r²SCAN+rVV10 predicts that an unsupported 2-cation-layer ZrO₂ (111) slab cleaved from the monoclinic P21/c phase (in-plane cell optimized, areas taken as A_0 (as cut), no surface passivation) (remark: not checked against measurements; the film left that phase as it relaxed, and what it became depends on the search) has a lower principal in-plane strain from the bulk's lattice (positive if tensile) of -14.05 %, a higher principal in-plane strain from the bulk's lattice (positive if tensile) of -5.04 % and an energy gained by relaxing the in-plane lattice of 367.5 meV per cation.
r²SCAN+rVV10 predicts that a free-standing (101)-cut membrane of rutile-structured SnO₂ (P42/mnm) comprising 6 cationic layers (in-plane cell optimized, areas taken as A_0 (as cut), no surface passivation) (remark: not checked against measurements) has a lower principal in-plane strain from the bulk's lattice (positive if tensile) of -1.63 %, a higher principal in-plane strain from the bulk's lattice (positive if tensile) of -0.86 % and an energy gained by relaxing the in-plane lattice of 10.3 meV per cation.
r²SCAN+rVV10 predicts that an unsupported 5-cation-layer HfO₂ (111) slab cleaved from the monoclinic P21/c phase (in-plane cell optimized, areas taken as A_0 (as cut), no surface passivation) (remark: not checked against measurements) has a lower principal in-plane strain from the bulk's lattice (positive if tensile) of -2.36 %, a higher principal in-plane strain from the bulk's lattice (positive if tensile) of 0.17 % and an energy gained by relaxing the in-plane lattice of 19.2 meV per cation.
r²SCAN+rVV10 gives an unsupported 2-cation-layer Hf₀.₅Zr₀.₅O₂ (101) slab cleaved from the tetragonal P42/nmc phase (indexed on a 3.6 × 3.6 × 5.2 Å cell, Hf and Zr in alternate planes, in-plane lattice relaxed, with areas as cut, bare) (remark: not checked against measurements; the film left that phase as it relaxed, and what it became depends on the search) a lower principal in-plane strain from the bulk's lattice (positive if tensile) of -6.61 %, a higher principal in-plane strain from the bulk's lattice (positive if tensile) of -5.20 % and an energy gained by relaxing the in-plane lattice of 263.4 meV per cation.
r²SCAN+rVV10 predicts that a freestanding (101̄0)-oriented α-Al₂O₃ (corundum structure, R3̄c) film 12 cation layers thick (hkl for a 4.8 × 4.8 × 13.0 Å cell, adsorbate-free, in-plane cell optimized, areas quoted as cleaved) (remark: not checked against measurements) has a lower principal in-plane strain from the bulk's lattice (positive if tensile) of -1.23 %, a higher principal in-plane strain from the bulk's lattice (positive if tensile) of -0.69 % and an energy gained by relaxing the in-plane lattice of 6.3 meV per cation.
r²SCAN+rVV10 gives the 6-cation-layer brookite TiO₂(001) slab in vacuum (hkl for a 9.2 × 5.4 × 5.1 Å cell, adsorbate-free, in-plane cell optimized, areas quoted as cleaved) (remark: not checked against measurements) a lower principal in-plane strain from the bulk's lattice (positive if tensile) of 0.26 %, a higher principal in-plane strain from the bulk's lattice (positive if tensile) of 0.87 % and an energy gained by relaxing the in-plane lattice of 1.7 meV per cation.